Calculated properties

Compound & System & Functional & Remark & Result \\
\hline
Ru(0001), with a quarter layer of O in hcp hollows (2×2) & F atom (bonded to Ru of the surface; one of 2 alike) of reacted XeF2 (split into Xe (on Ru) and 2 × F (on Ru)), coverage 0.99 per nm² & RPBE ΔSCF on r2SCAN+rVV10 geometries & its lab check passed, but had no case like this; other products may be lower & BE(F 1s) relative to the Fermi edge with single-line experimental calibration 682.11 eV \\
Ir(111) slab with a p(2×2) array of O adatoms in threefold fcc positions (¼ monolayer) & F atom (bonded to B, and to Ir of the surface) of intact adsorbed BF3, coverage 0.98 per nm² & r2SCAN ΔSCF on r2SCAN+rVV10 geometries & its lab check passed, but had no case like this; a bond of the surface opens & BE(F 1s) relative to the Fermi edge with single-line experimental calibration 684.33 eV \\
bare, unpassivated (110) RuAl & F atom (bonded to W, and to Al of the surface; F-W 2.18 Å, F-surface Al 1.86 Å; one of 2 alike) of intact adsorbed WF6, coverage 1.00 per nm² & PBEsol ΔSCF on r2SCAN+rVV10 geometries & its lab check passed, but had no case like this; partly dissociated, with a bond stretched by over 18%; at best metastable, as a reacted form is lower & BE(F 1s) relative to the Fermi edge with single-line experimental calibration 684.60 eV \\
α-cristobalite SiO2(101) with 2.4 OSiMe3 and 2.4 OH per nm² & F atom (in C4F6; bonded to C; F-C 1.38 Å; one of 3 alike) of reacted hexafluorobutadiene (turned into C5H3F6 (with CH3 from the slab, on Si)), coverage 0.61 per nm² & r2SCAN ΔSCF on r2SCAN+rVV10 geometries & its lab check passed, but had no case like this; one of several forms of this termination; other products may be lower & F 1s XPS peak position on a binding-energy scale zeroed at the adsorbate-free surface's vacuum level and calibrated with one measured line 691.68 eV \\
gaseous hexafluoroacetylacetone (enol) (Hhfac) & F atom (bonded to C; F-C 1.35 Å; one of 3 alike), isolated molecule & HSE06 ΔSCF on r2SCAN+rVV10 geometries & - & F 1s core-electron binding energy (CEBE) relative to vacuum after calibration to a single measured line 694.48 eV; F 1s XPS chemical shift referenced to the F atom bonded to H in the free HF molecule 0.17 eV \\
Si(100)-p(2×2) (clean, buckled dimers) & F atom (in F3S; bonded to S; F-S 1.61 Å) of reacted SF6 (split into F3S (on Si) and 3 × F (on Si)), coverage 0.85 per nm² & HSE06 ΔSCF on r2SCAN+rVV10 geometries & its lab check passed, but had no case like this; other products may be lower; less sure, as electrons probably drifted into a level that the hole pulls down & F 1s XPS peak position on a binding-energy scale zeroed at the adsorbate-free surface's vacuum level and calibrated with one measured line 691.30 eV \\
SiO₂/Si(001) structure after nitridation & added F atom (bonded to 1 Si at 1.64 Å; 1.5 Å into the Si from the interface) at a regular Si-Si bond with added 2 F (charge 0; 1.3 Å into the Si from the interface) in a stack & r2SCAN ΔSCF on HSE06 geometries & atoms' shifts narrowly missed their lab check; one small model of the interface & E_VBM(Si) − E_CL(F 1s), calibrated to one experimental line 685.49 eV \\
bare C54-TiSi2(001) & F atom (bonded to Mo, and to 2 Ti of the surface) of intact adsorbed MoF6, coverage 0.64 per nm² & PBEsol ΔSCF on r2SCAN+rVV10 geometries & its lab check passed, but had no case like this; the thin slab distorts; the surface is metastable, as it has a lower form; partly dissociated, with a bond stretched by over 18%; at best metastable, as a reacted form is lower; a bond of the surface opens & BE(F 1s) relative to the Fermi edge with single-line experimental calibration 685.38 eV \\
pristine CoSi₂(111) terminated by a complete Si–Co–Si triple layer & F atom (bonded to C; F-C 1.37 Å; one of 4 alike) of intact adsorbed hexafluorobutadiene, coverage 0.91 per nm² & PBEsol ΔSCF on r2SCAN+rVV10 geometries & its lab check passed, but had no case like this; at best metastable, as a reacted form is lower & BE(F 1s) relative to the Fermi edge with single-line experimental calibration 685.94 eV \\
Co(0001) (clean surface) & F atom (in F5Mo; bonded to Mo, and to Co of the surface; F-Mo 1.94 Å, F-surface Co 2.10 Å; one of 2 alike) of reacted MoF6 (split into F5Mo (on Co) and F (on Co)), coverage 1.19 per nm² & RPBE ΔSCF on r2SCAN+rVV10 geometries & its lab check passed, but had no case like this; other products may be lower & BE(F 1s) relative to the Fermi edge with single-line experimental calibration 684.10 eV \\
Mo(110) (clean surface) & F atom (in F4Mo; bonded to Mo, and to Mo of the surface; one of 3 alike) of reacted MoF6 (split into F4Mo (on Mo) and 2 × F (on Mo)), coverage 0.89 per nm² & RPBE ΔSCF on r2SCAN+rVV10 geometries & its lab check passed, but had no case like this; other products may be lower & BE(F 1s) relative to the Fermi edge with single-line experimental calibration 684.42 eV \\
a-SiO₂ on a-InGaZnO₄ (model 2) & added F atom (bonded to 2 Zn at 1.95 to 2.02 Å and 1 In at 2.36 Å; 1.0 Å into the amorphous InGaZnO4 from the interface) at an O vacancy with added 2 F (charge 0; 1.5 Å into the amorphous InGaZnO4 from the interface) in a stack & r2SCAN ΔSCF on HSE06 geometries & atoms' shifts narrowly missed their lab check; one small model of the interface; includes a wider rearrangement of the stack & F 1s binding energy relative to the valence band maximum of amorphous InGaZnO₄, calibrated to one measured peak 683.72 eV \\
bare, unpassivated (101̄0) GaN & F atom (bonded to Ga of the surface) of reacted HF (split into F (on Ga) and H (on N)), coverage 1.01 per nm² & PBEsol ΔSCF on r2SCAN+rVV10 geometries & its lab check passed, but had no case like this; other products may be lower & F 1s XPS peak position on a binding-energy scale zeroed at the adsorbate-free surface's vacuum level and calibrated with one measured line 688.75 eV \\
am-Al₂O₃ with a surface OH concentration of 7.2 per nm² & F atom (in F2S; bonded to S; one of 2 alike) of reacted SF4 (split into F2OS (with O from the slab, with no bond to the surface), HF (with H from the slab, with no bond to the surface) and F (on Al)), coverage 0.90 per nm² & r2SCAN ΔSCF on r2SCAN+rVV10 geometries & its lab check passed, but had no case like this; one small patch, and a learned potential made the glass; the surface is metastable, as it has a lower form; other products may be lower & F 1s XPS peak position on a binding-energy scale zeroed at the adsorbate-free surface's vacuum level and calibrated with one measured line 692.12 eV \\
Cu(111) (clean surface) & F atom (bonded to I, and to Cu of the surface; F-I 2.13 Å, F-surface Cu 2.12 Å; one of 2 alike) of intact adsorbed IF5, coverage 1.14 per nm² & r2SCAN ΔSCF on r2SCAN+rVV10 geometries & its lab check passed, but had no case like this; partly dissociated, with a bond stretched by over 18% & BE(F 1s) relative to the Fermi edge with single-line experimental calibration 683.27 eV \\
AlN(10-10), with one F on each top Al and one H on each top N & surface F atom (bonded to Al; level with the surface's top heavy atom; one of 6 alike) & HSE06 ΔSCF on r2SCAN+rVV10 geometries & its lab check passed, but had no case like this & F 1s core-electron binding energy (CEBE) relative to vacuum after calibration to a single measured line 691.21 eV \\
β-Si₃N₄(0001) (6.0 OH/nm², 6.0 NH/nm²) & F atom (in HF, which has no bond to the surface; bonded to H; donating an H bond to O) of reacted F2 (split into HF (with H from the slab, with no bond to the surface) and F (on N)), coverage 0.67 per nm² & HSE06 ΔSCF on r2SCAN+rVV10 geometries & its lab check passed, but had no case like this; the surface is metastable, as it has a lower form; other products may be lower & F 1s XPS peak position on a binding-energy scale zeroed at the adsorbate-free surface's vacuum level and calibrated with one measured line 691.67 eV \\
bare TiN(100) & F atom (bonded to B, and to Ti of the surface; one of 2 alike) of intact adsorbed BF3, coverage 0.86 per nm² & PBEsol ΔSCF on r2SCAN+rVV10 geometries & its lab check passed, but had no case like this & BE(F 1s) relative to the Fermi edge with single-line experimental calibration 686.85 eV \\
W(110) (clean surface) & F atom (bonded to C; one of 5 alike) of intact adsorbed hexafluoroacetylacetone (enol), coverage 0.88 per nm² & PBEsol ΔSCF on r2SCAN+rVV10 geometries & its lab check passed, but had no case like this & BE(F 1s) relative to the Fermi edge with single-line experimental calibration 687.38 eV \\
gaseous iodine pentafluoride (IF5) & F atom (bonded to I; F-I 1.89 Å; one of 4 alike), isolated molecule & r2SCAN ΔSCF on r2SCAN+rVV10 geometries & - & F 1s core-electron binding energy (CEBE) relative to vacuum after calibration to a single measured line 692.84 eV; F 1s XPS chemical shift referenced to the F atom bonded to H in the free HF molecule -1.47 eV; F 1s BE shift, initial-state part (reference: F bonded to H in gas-phase HF) 1.01 eV; final-state effect on the F 1s core-electron binding energy shift from F bonded to H in gaseous HF -2.48 eV \\
SiO₂ on (112̄0) 4H-SiC & added F atom (bonded to 1 Si at 1.59 Å; 0.5 Å into the amorphous SiO2 from the interface) at a Si dangling bond (backed by three C) with added F (charge 0; 0.2 Å into the 4H-SiC from the interface) in a stack & r2SCAN ΔSCF on HSE06 geometries & atoms' shifts narrowly missed their lab check; one small model of the interface & F 1s core-level binding energy referenced to the VBM of 4H-SiC and calibrated against one experimental peak 684.52 eV \\
bare monoclinic-phase HfO₂ (1̄11) substrate & F atom (bonded to Hf of the surface; accepting an H bond from O) of reacted HF (split into F (on Hf) and H (on O)), coverage 0.76 per nm² & HSE06 ΔSCF on r2SCAN+rVV10 geometries & its lab check passed, but had no case like this; other products may be lower & F 1s XPS peak position on a binding-energy scale zeroed at the adsorbate-free surface's vacuum level and calibrated with one measured line 689.09 eV \\
bare a-InGaZnO₄ surface & F atom (bonded to Ga and Zn of the surface) of reacted F2 (split into F (on Ga and Zn) and F (on Zn)), coverage 0.86 per nm² & r2SCAN ΔSCF on r2SCAN+rVV10 geometries & its lab check passed, but had no case like this; one small patch, and a learned potential made the glass; other products may be lower & F 1s XPS peak position on a binding-energy scale zeroed at the adsorbate-free surface's vacuum level and calibrated with one measured line 690.51 eV \\
bare monoclinic-phase ZrO₂ (1̄11) substrate & F atom (in C4F4; bonded to C, and to Zr of the surface) of reacted hexafluorobutadiene (split into C4F4 (on O and Zr) and 2 × F (on Zr)), coverage 0.75 per nm² & r2SCAN ΔSCF on r2SCAN+rVV10 geometries & its lab check passed, but had no case like this; other products may be lower & F 1s XPS peak position on a binding-energy scale zeroed at the adsorbate-free surface's vacuum level and calibrated with one measured line 691.59 eV \\